## Ag2HgSiTe4 (I-42m), (100) surface, 9.4 Å film
HSEsol results
calculated band-gap energy: 0.9 eV

## L12-ordered Fe3Pd, (111) surface plane, 8.5 Å thick film
r2SCAN+rVV10 results
work function: 4.9 eV